Simulation summary

crystal, space group, case, method, remark, bulk modulus B [GPa]
Ti3Ni13, P-6m2, -, MACE-MPA-0 (machine-learned potential), -, 183
orthorhombic Sr4As2ClBr, Imma, -, PET-MAD-S 1.6+D3(BJ) (machine-learned potential), -, 35
monoclinic BaCaCu4O6, P21/m, in the unit cell of CaPbCu4O6, r²SCAN, "doubtful: the k-mesh, or the interpolation on it, may be too coarse", 67
cubic ZrNbMnFe, F-43m, -, PET-OMat-S (machine-learned potential), -, 178